Q: What does B2GP-PLYP-D3(BJ)//ωB97X-D3(BJ) give for the gas-phase dissociative ionization e⁻ + AlCl2(dmae) → AlCl(dmae) + Cl⁺ + 2 e⁻ (dmae: 2-dimethylaminoethoxo) (remark: not checked against measurements)?
A: The thermodynamic energy threshold E_thr at 0 K is 18.27 eV.

Q: What does r²SCAN+rVV10 give for one Ar atom in hydrogenated amorphous silicon carbon nitride (SiCN:H) with 21 at.% H (model composition Si₄₆N₃₂C₂₆H₂₈) (remark: not checked against measurements; the glass is a bond-switching model)?
A: The median over 5 cells of the minimum solution energy (relative to the free gas, negative if bound) is -0.18 eV and the incorporation energy with zero-point correction at the most stable site (from the free gas, negative if exothermic, median over 5 cells) is -0.16 eV.